First-principles data

r²SCAN+rVV10 predicts that substitutional Bi on the Ni site (Bi_{Ni}) in NiB2SiO6 (R-3) (site fraction 1/7) has a cell spin magnetic moment of 11 μ_B and a largest single-site spin moment (m_max) of 1.620 μ_B.
HSE06+D3 gives BiAs3S6 (P21/m) an average volume per atom of 22.5 Å³/atom.